According to CAM-B3LYP, trigonal cesium magnesium chromium hydride (Cs₂MgCrH₆) (space group P-3m1) has a calculated gap between filled and empty levels of 5.495 eV and a largest spin moment on one atom of 1.937 μB.

At the r²SCAN level, a Se substitutional on Te (6-fold site) in a sheet of gadolinium telluride (GdTe₃) (1 of 24 replaced) shows a density of states within about 0.4 eV of the Fermi level of 0.240 states/eV per atom, a net spin moment of the cell of 55.76 μB and a largest spin moment on one atom of 7.081 μB.